Crystal, Case, Functional, Remark, "E_bulk(parent crystal, same strain) − E_bulk(monoclinic P21/c, unstrained) [meV per cation]"
unsupported 6-cation-layer HfO₂ (100) slab cleaved from the antipolar Pbca phase, "indexed on a 10.0 × 5.2 × 5.0 Å cell, at +1.5% biaxial strain, bare", HSE06 on r²SCAN+rVV10 geometries, not checked against measurements, 78.7